Crystal  Space group  Theory  Remark  Result
La$_2$Co$_3$PdAs$_4$  P-4m2, no. 115  r²SCAN  -  average Bader volume per La atom 20.2 Å3; average Bader volume per Co atom 13.1 Å3; average Bader volume per Pd atom 18.4 Å3; average Bader volume per As atom 19.2 Å3
Li$_2$PbTeO$_6$  R3, no. 146  HSE  -  calculated smallest direct band-gap energy E$_g$,dir 2.65 eV; calculated band gap with SOC 2.49 eV; calculated smallest direct gap including spin–orbit coupling (SOC) 2.65 eV
RbCoIrCl6  C2  r2SCAN+U+rVV10  -  zz component of the Rb electric-field-gradient tensor in its principal axis system -4.64 ×10²¹ V/m²; EFG asymmetry parameter η at the Rb site 0.01; absolute value of the nuclear quadrupole coupling constant of rubidium 15.0 MHz; maximum rubidium nuclear quadrupole resonance (NQR) frequency 7.50 MHz; zz component of the Co electric-field-gradient tensor in its principal axis system 8.69 ×10²¹ V/m²; EFG asymmetry parameter η at the Co site 0.06
Ca$_2$Sc$_2$Sb$_2$P  I4/mmm, no. 139  r2SCAN+rVV10  metallic, and in good metals electrons carry most of the heat  Pugh's ductility index (B/G) 1.70; speed of sound (longitudinal) 5.13 km s⁻¹; transverse wave speed c$_T$ 2.95 km s⁻¹; average sound velocity 3.27 km s⁻¹; characteristic Debye temperature Θ 325 K; theoretical minimum κ$_L$ 0.68 W/m-K
LiAcW2O8  P-1  r²SCAN  -  calculated bandgap 4.09 eV
hexagonal YMn6As4  P-6m2  r²SCAN  -  E$_f$ -0.57 eV/atom
orthorhombic Ho2CuB8O16  Pbam  r2SCAN shifted to the HSE06 gap  -  refractive index for 589 nm light polarised parallel to the a-axis 1.62; RI at 589 nm (along b) 1.70; index of refraction along c at a wavelength of 589 nm 1.69
CsLuBeSe3  Cmcm  HSE  -  calculated bandgap 2.96 eV